DFT results

| crystal | symmetry | case | theory | remark | result |
|---|---|---|---|---|---|
| 4H-SiC | P63mc | W on Si's site, on the quasi-cubic site of Si, net spin 1 μB at charge +1 and 2 μB at charge 0 | DD-r²SCAN | such barriers missed their lab check, and real ones can be far lower | ΔE_b for electron capture, q = +1 (classical, from potential energy curves along the configuration coordinate) 1.94 eV; Marcus barrier for conduction-band electron capture by the +1 charge state 1.51 eV; Marcus-theory energy barrier to hole capture, initial charge 0 1.51 eV |
| monoclinic HfO2 | - | nearest-neighbor v_{O}–F_{O} pair, O sites with 4 Hf ligands, mean bond length 2.20 Å, and 3 Hf ligands, mean bond length 2.08 Å, net spin moment 1 μB when the charge is +2 and 0 μB when it is +1, metastable geometry at charge +2 | HSE06 | the pair isn't bound at some charges; such barriers missed their lab check, and real ones can be far lower | ΔE_b for electron capture, q = +2 (classical, from potential energy curves along the configuration coordinate) 0.46 eV; Marcus barrier for conduction-band electron capture by the +2 charge state 0.43 eV |
| ordered Hf0.5Zr0.5O2 | Pc, no. 7 | Co_{Hf}, total magnetization (μB): 4 for q = +1, 5 for q = 0, metastable minimum for q = +1 | HISS | the same atoms are lower as another defect; may be a broken-symmetry spin state; the carrier changes its orbital on the way; the host also self-traps holes; from an extrapolated curve; such barriers missed their lab check, and real ones can be far lower | classical h⁺ capture barrier (CCD curve crossing, q_initial = 0) 0.04 eV |
| α-quartz SiO2 | P3221 | interstitial F next to interstitial H, net spin 1 μB at charge +1 and 0 μB at charge 0, in a metastable form at charge 0 | HSE06 | from an extrapolated curve; such barriers missed their lab check, and real ones can be far lower | classical h⁺ capture barrier (CCD curve crossing, q_initial = 0) 0.20 eV; Marcus-theory energy barrier to hole capture, initial charge 0 0.23 eV |
| InGaZnO4 | P2/m, no. 10 | v_{Ga}, ordered cations, spin moment of 1 μB in the 0 charge state and 0 μB in the -1 charge state | HISS | one charge is never the lowest (negative U); the same atoms are lower as another defect; from an extrapolated curve; such barriers missed their lab check, and real ones can be far lower | classical h⁺ capture barrier (CCD curve crossing, q_initial = -1) 0.14 eV |
| alpha-Al2O3 | R-3c, no. 167 | Os_{Al}, spin magnetic moments of 1 and 0 μB in charge states 0 and -1, respectively | HSE06 | such barriers missed their lab check, and real ones can be far lower | ΔE_b for electron capture, q = 0 (classical, from potential energy curves along the configuration coordinate) 1.10 eV; Marcus barrier for conduction-band electron capture by the 0 charge state 0.95 eV |
| β-Ga2O3 | - | N_{i}, total magnetization (μB): 1 for q = 0, 0 for q = -1, metastable minimum for q = -1 | HSE06 | such barriers missed their lab check, and real ones can be far lower | ΔE_b for electron capture, q = 0 (classical, from potential energy curves along the configuration coordinate) 0.18 eV; Marcus barrier for conduction-band electron capture by the 0 charge state 0.16 eV |
| β-Si3N4 | P63/m | Pt on Si's site, net spin 0 μB at charge 0 and 1 μB at charge -1 | HISS | a lower electronic state was found; such barriers missed their lab check, and real ones can be far lower | classical h⁺ capture barrier (CCD curve crossing, q_initial = -1) 1.39 eV; Marcus-theory energy barrier to hole capture, initial charge -1 0.66 eV |
| wurtzite GaN | P63mc | interstitial W, net spin 0 μB at charge +4 and 1 μB at charge +3, in a metastable form at charge +3 | HISS | the carrier changes its orbital on the way; from an extrapolated curve; such barriers missed their lab check, and real ones can be far lower | ΔE_b for electron capture, q = +4 (classical, from potential energy curves along the configuration coordinate) 0.40 eV |
| cubic BAs | - | v_{B}, spin magnetic moments of 3 and 2 μB in charge states 0 and -1, respectively | r²SCAN | the spin is unsure; from an extrapolated curve; such barriers missed their lab check, and real ones can be far lower | classical h⁺ capture barrier (CCD curve crossing, q_initial = -1) 0.24 eV |
| monoclinic ZrO2 | - | F_{i}, total magnetization (μB): 2 for q = +1, 1 for q = 0, metastable minimum for q = 0 | HISS | the same atoms are lower as another defect; from an extrapolated curve; such barriers missed their lab check, and real ones can be far lower | ΔE_b for electron capture, q = +1 (classical, from potential energy curves along the configuration coordinate) 1.57 eV; Marcus barrier for conduction-band electron capture by the +1 charge state 1.66 eV |
| zincblende Si0.5Ge0.5 | F-43m, no. 216 | v_{Si}, chemically ordered alloy, total spin moment of 1 μ_B in the +1 charge state and 0 μ_B in the 0 charge state | HISS | the spin is unsure; a lower electronic state was found; the carrier changes its orbital on the way; from an extrapolated curve; such barriers missed their lab check, and real ones can be far lower | classical h⁺ capture barrier (CCD curve crossing, q_initial = 0) 0.00 eV |
| ZnO | - | v_{Zn}, spin magnetic moments of 3 and 2 μB in charge states +1 and 0, respectively | HSE06 | such barriers missed their lab check, and real ones can be far lower | classical h⁺ capture barrier (CCD curve crossing, q_initial = 0) 0.03 eV; Marcus-theory energy barrier to hole capture, initial charge 0 0.03 eV |
| Ge | - | nearest-neighbor H_{i}–v_{Ge} pair, spin magnetic moments of 1 and 0 μB in charge states -2 and -3, respectively | DD-r²SCAN | less sure for a partly filled level; from an extrapolated curve; such barriers missed their lab check, and real ones can be far lower | ΔE_b for electron capture, q = -2 (classical, from potential energy curves along the configuration coordinate) 0.02 eV; classical h⁺ capture barrier (CCD curve crossing, q_initial = -3) 2.00 eV |
| cubic In2O3 | - | In-site vanadium, on In bonded to 6 O at 2.19 Å on average, magnetization 1 μB per cell at charge +1 and 2 μB per cell at charge 0 | HISS | the carrier changes its orbital on the way; the host also self-traps holes; from an extrapolated curve; such barriers missed their lab check, and real ones can be far lower | classical h⁺ capture barrier (CCD curve crossing, q_initial = 0) 0.26 eV |
| CuAu-I ordered In0.5Ga0.5As | P-4m2, no. 115 | Pt_{Ga}, spin magnetic moments of 0 and 1 μB in charge states +1 and 0, respectively | HISS | the spin is unsure; from an extrapolated curve; such barriers missed their lab check, and real ones can be far lower | ΔE_b for electron capture, q = +1 (classical, from potential energy curves along the configuration coordinate) 0.92 eV |
| wurtzite AlN | P63mc | C on N's site, net spin 0 μB at charge +3 and 1 μB at charge +2 | DD-r²SCAN | one charge is never the lowest (negative U); a lower electronic state was found; the spin is unsure; such barriers missed their lab check, and real ones can be far lower | classical h⁺ capture barrier (CCD curve crossing, q_initial = +2) 0.07 eV; Marcus-theory energy barrier to hole capture, initial charge +2 0.06 eV |
| Si | - | Sc_{Si}, spin magnetic moments of 1 and 0 μB in charge states 0 and -1, respectively | HISS | from an extrapolated curve; such barriers missed their lab check, and real ones can be far lower | classical h⁺ capture barrier (CCD curve crossing, q_initial = -1) 0.06 eV |
| hexagonal La2O3 | - | v_{La}, total magnetization (μB): 0 for q = -1, 1 for q = -2, metastable minimum for q = -2 | DD-r²SCAN | a lower electronic state was found; one charge is never the lowest (negative U); the carrier changes its orbital on the way; one vibration describes it poorly; from an extrapolated curve; such barriers missed their lab check, and real ones can be far lower | ΔE_b for electron capture, q = -1 (classical, from potential energy curves along the configuration coordinate) 0.01 eV |
| C | Fd-3m | Ru on C's site, net spin 1 μB at charge +1 and 0 μB at charge 0 | HSE06 | such barriers missed their lab check, and real ones can be far lower | classical h⁺ capture barrier (CCD curve crossing, q_initial = 0) 0.01 eV; Marcus-theory energy barrier to hole capture, initial charge 0 0.01 eV |
| InP | - | Li_{In}, spin magnetic moments of 0 and 1 μB in charge states 0 and -1, respectively | HISS | one vibration describes it poorly; such barriers missed their lab check, and real ones can be far lower | ΔE_b for electron capture, q = 0 (classical, from potential energy curves along the configuration coordinate) 0.26 eV |